Computed values

Formula & Space group & System & Theory & Remark & Result \\
\hline
reaction Ru(cymene)(tmm)* → Ru(tmm)* + cymene* on Ru(0001) precovered with 1.9 tmm per nm² & - & 1.59 nm² cell, cymene: p-cymene, tmm: trimethylenemethane & harmonic transition-state theory on r²SCAN+rVV10//rev-vdW-DF2 & the same calculation in rev-vdW-DF2 missed its lab check on clean surfaces' barriers; DFT didn't follow the whole path; may be too fast, as any rise to the separated fragments isn't counted & log10 of the rate constant of the forward reaction in s⁻¹ at 200 °C -1.0; log10 of the rate constant of the forward reaction in s⁻¹ at 300 °C 1.5; log10 of the rate constant of the forward reaction in s⁻¹ at 400 °C 3.3; log10 of the reactive uptake coefficient at 300 °C, excluding site blocking by the layer -6.5 \\
transition state of the gas-phase protolysis Sc(acac)3 + HCl → Sc(acac)2Cl + Hacac & - & singlet path; Hacac: acetylacetone (enol), acac: acetylacetonate & ωB97X-D3(BJ) & - & bond-forming H···O distance 1.16 Å; forming-bond H-O Mayer BO 0.47 \\
4H-SiC & P63mc & F on C's site next to Sc on Si's site, 4H polytype, charge 0, on the C site with 4 Si at 1.89 Å and the Si site with 4 C at 1.89 to 1.90 Å, atom: F with 1 Si at 1.64 Å and 1 Sc at 2.01 Å, part of the defect & HSE06 ΔSCF on r²SCAN geometries & such values missed their lab check, which had only other elements & ΔE$_B$(F 1s) relative to F_C (q = +1) -0.59 eV \\
SiGe (F-43m) with 6.25% of the Ge atoms replaced by S (1.5×10²¹ cm⁻³) & - & ordered alloy, neutral dopants in a periodic supercell, undoped r2SCAN lattice parameters, without SOC & r2SCAN meta-GGA & not checked against measurements; its carriers are neither clearly free nor bound & theoretical average in-gap impurity band energy relative to the VBM 0.85 eV; theoretical minimum energy E$_{min}$ of the impurity-derived gap states (vs. VBM) 0.37 eV; theoretical upper limit of the impurity-induced band of gap states above the valence band maximum (VBM) 1.05 eV; degree of filling of the impurity band in the forbidden gap 96 %; S character of the in-gap impurity band 15 %; in-gap IB weight on the NN atoms of S 36 % \\
H loss from SiH$_2$I$_2$* to give SiHI$_2$* and H* on the Si-terminated (111) facet of NiSi$_2$ already carrying 8.7 Cl adatoms per nm² & - & 1.15 nm² of surface per periodic cell & harmonic transition-state theory on r²SCAN+rVV10//rev-vdW-DF2 & the same calculation in rev-vdW-DF2 missed its lab check on clean surfaces' barriers; the surface itself rearranges; the layer rearranges into a higher form than its reference, and a lower one may exist & log10 of the rate constant of the forward reaction in s⁻¹ at 200 °C -10.7; log10 of the rate constant of the forward reaction in s⁻¹ at 300 °C -6.5; log10 of the rate constant of the forward reaction in s⁻¹ at 400 °C -3.7; log10 of the reactive uptake coefficient at 300 °C, excluding site blocking by the layer -20.4 \\
o-HfO$_2$ & Pca2$_1$ & titanium–yttrium complex (Ti$_{\mathrm{Hf}}$–Y$_{\mathrm{Hf}}$), charge 0, spin 1/2, about C1 symmetry, nucleus: Ti with 7 O at 1.88 to 2.29 Å, part of the defect, 2.15 Å from the atom with the most spin & DD-PBE0 on HSE06 geometries & a lower, rearranged state exists; the electron may be partly the host's own & site spin magnetisation (Voronoi-cell integration) -0.037 electrons \\
subsurface H_i in NiAl(100) (Al termination) & - & 1.5 H nm⁻², minimum-energy site for 2.15 Å ≤ depth ≤ 4.3 Å & r²SCAN+rVV10 on rescaled rev-vdW-DF2 geometries & the same calculation in rev-vdW-DF2 missed its lab check on pure metals; the clean slab may be magnetic & dissolution energy of hydrogen (reference: 0.5 H$_2$ gas, negative means exothermic) 0.75 eV \\
otherwise H-covered InN(000-1) & - & reaction CH3* + H* → CH4(g) (recombinative desorption) at two neighbouring top atoms (N-CH3 and N-H), H on three top atoms in four, 1.30 nm² cell & HSE06-D3(BJ)//r²SCAN+rVV10 & not checked against measurements & reaction energy to the separated products 3.85 eV \\